Q: What does DFT-r2SCAN give for O substituting for As at the As core of a 90° Shockley partial in BAs (space group F-43m) (Burgers vector 1/6⟨112⟩, line along ⟨110⟩, glide plane (111), core structure: glide set, with the double-period reconstruction, one defect per 13.5 Å of line)?
A: The nearest-neighbour distance of O in the bulk, charge state 0 is 1.45 Å, the Löwdin charge of O in the bulk, charge state 0 is -0.42 e, the Hirshfeld moment on the O atom in the bulk crystal (q = 0) is 0.05 Bohr magnetons and the bulk defect relaxation volume (q = 0) is -2.3 Å³.